Computed values

Q: What does r2SCAN with HSE06's shift give for Se44Sb35Si14In7 glass (remark: a learned potential made the glass; this method failed a lab check: Tauc gap, between like materials)?
A: The calculated Tauc bandgap E_g is 0.656 eV.